Simulation summary

ditantalum nitride (Ta₂N) in P3̄1m, No. 162, (101̄0) face, 18.2 Å thick film / PBEsol / N(E) within ~0.2 eV of E_F: 0.507 states/eV per atom
lead cadmium tin telluride (PbCdSnTe₃) in P3m1, No. 156 / PBEsol / N(E) within ~0.2 eV of E_F: 0.114 states/eV per atom / G_H: 19.96 GPa / aggregate Young's modulus Y (VRH): 52.78 GPa / stiffness matrix element C11: 76.68 GPa / stiffness matrix element C12: 33.30 GPa / stiffness matrix element C13: 39.78 GPa
intermetallic TaPt₃ in Pmmn, No. 59, (100) face, 9.1 Å thick film / PBEsol / N(E) within ~0.2 eV of E_F: 0.585 states/eV per atom
K in Im-3m, (001) surface, 7.8 Å film / LDA (remark: doubtful) / N(E) within ~0.2 eV of E_F: 0.782 states/eV per atom